{"formula": "Cu at the Σ5 symmetric tilt grain boundary on the (310) plane with [001] tilt axis in fcc Rh", "case": "substituted for the most compressed Rh atom, one solute atom per 0.91 nm² of grain boundary", "xc": "DFT-r2SCAN", "remark": "this method missed its lab check", "solute segregation energy, referenced to a substitutional site in bulk Rh (negative values favour segregation) [eV]": 0.04}